Computed values

| Compound | Space group | Case | Functional | Remark | Result |
|---|---|---|---|---|---|
| trigonal copper cadmium zinc oxide (Cu3CdZn2O6) | #156 | - | r²SCAN | - | average DOS within approximately ±0.4 eV of the Fermi level 0.453 states/eV per atom; degree of spin polarisation around EF -69.32 %; largest on-site spin moment 0.649 μ_B |
| rhombohedral LaAlB2O6 | #148 | - | GGA-PBEsol | - | V/N 10 Å3/atom |
| Cd2Zn5O7 | R3m | - | HSE06 | - | calculated Eg^dir 1.335 eV |
| orthorhombic ordered Ga0.6Al0.4P0.6Sb0.4 | #44 | - | r²SCAN | - | distance from Sb to its farthest first-shell neighbor 2.652 Å |
| V2WRu | Fm-3m | at 3 GPa | r²SCAN | - | lowest zone-centre optic mode frequency (negative when imaginary) 208.6 cm^-1 |
| monoclinic Pt-Co-Ni compound Pt2CoNi | #12 | - | GGA-PBEsol | without LO-TO splitting | top zone-centre optical mode 256 cm^-1 |
| tetragonal strontium palladium aluminum silicide (SrPdAlSi2) | #119 | - | SevenNet-0 (machine-learned potential) | - | lowest zone-centre optic mode frequency (negative when imaginary) -49.79 cm^-1 |
| orthorhombic Sr-Mg-Zn-Ga compound SrMgZn2Ga | #44 | - | HISS | - | average DOS within approximately ±0.2 eV of the Fermi level 0.430 states/eV per atom |
| rhombohedral cadmium iron silicide (Cd2Fe3Si) | #166 | - | SevenNet-0 (machine-learned potential) | - | V/N 15 Å3/atom |
| tetragonal Sr-Ta-Pt compound SrTaPt | #129 | - | WC | - | average DOS within approximately ±0.2 eV of the Fermi level 0.773 states/eV per atom |
| triclinic Na2AsPS4 | #1 | +2% [001] uniaxial strain, lateral dimensions fixed | GGA-PBEsol | - | calculated Eg^dir 1.491 eV |
| monoclinic CdH4O2BrCl | #8 | keeping the MgH4O2BrCl lattice | HSE06 | - | calculated band-gap energy 4.7 eV |